First-principles data

3R-CuRhO₂, neutral Rh interstitial, 28-atom cell, from the pure elements
functional: PBE
formation energy: 3.20 eV

VO₂ (vanadium(IV) oxide), (100) thin film, about 9 Å thick, with Se for the outermost O
functional: PBEsol
density of states within about 0.2 eV of the Fermi level: 0.468 states/eV per atom
spin polarisation near the Fermi level: 74.52 %
largest spin moment on one atom: 1.047 μB

Na₃SbO₃ in I4̄3m, #217, neutral vacancy on the Sb sublattice, 28-atom cell, from the pure elements
functional: rSCAN
remark: doubtful: it includes the strain energy of another functional's geometry
formation energy: 7.71 eV

HfPbSi₄N₈ in P1, #1
functional: PBEsol
hole mass (harmonic mean over directions): 1.165 m_e

ordered Hf₀.₅Ti₀.₅Si₂ in P2/c, #13
functional: PBEsol
lattice constant a: 6.029 Å
lattice constant b: 4.888 Å
lattice constant c: 6.032 Å
density: 6.332 g/cm³
mean distance to the nearest neighbour: 2.547 Å
β of the conventional cell: 92.13 °

MgSc₄CdAl₂ in R3̄m, #166, neutral Sc-on-Cd antisite defect, 32-atom cell
functional: r²SCAN
density of states within about 0.4 eV of the Fermi level: 0.787 states/eV per atom

Li₂MnFeV₂O₈ in C2/m, #12, neutral vacancy on the O sublattice (next to 1 Li, 1 Mn and 1 V), 42-atom cell, from the pure elements
functional: r²SCAN
remark: doubtful: it includes the strain energy of another functional's geometry
formation energy: 5.43 eV

MgCdAl₄S₈ in F4̄3m, #216
functional: PET-OMAD-S (machine-learned potential)
shear modulus (Hill average): 29.75 GPa
Young's modulus (Hill average): 79.61 GPa
elastic constant C11: 100.6 GPa
elastic constant C12: 72.55 GPa
elastic constant C44: 48.96 GPa
highest zone-centre vibration of the computed cell: 423.3 cm⁻¹

K₃NaIn₂Al₂ in P4̄m2, #115
functional: PBEsol
formation energy: 0.11 eV per atom

Cd₃SSe₂ in R3, #146
functional: MACE-MPA-0 (machine-learned potential)
formation energy: -0.64 eV per atom

WMoS₃Se in Cm, #8, two-dimensional structure, 2 layers
functional: PBE+D3(BJ)
mean distance to the nearest neighbour: 2.423 Å
height between the outermost atoms: 9.478 Å
mean spacing of the layers: 6.179 Å

Fe₂Co₅, (100) thin film, about 8 Å thick ({310} on the underlying cubic axes), with Ti for the outermost Fe
functional: r²SCAN
remark: doubtful
net magnetic moment: 1.41 μB per atom

Ag₃Zn₂ in R3̄m, #166
functional: PBE
density of states within about 0.4 eV of the Fermi level: 0.285 states/eV per atom

Ga4TeSe3 in P2/m
functional: r2SCAN+D3(BJ)
volume: 26.0 Å³ per atom

ordered Zr₀.₇₅Ti₀.₂₅N in P4/mmm, #123
functional: LDA
density of states within about 0.4 eV of the Fermi level: 0.379 states/eV per atom

InAl₄GaN₆ in Cm, #8
functional: PBE
density: 4.476 g/cm³
mean distance to the nearest neighbour: 1.923 Å
lattice constant a: 11.84 Å
lattice constant b: 3.206 Å
lattice constant c: 7.613 Å
β of the conventional cell: 104.8 °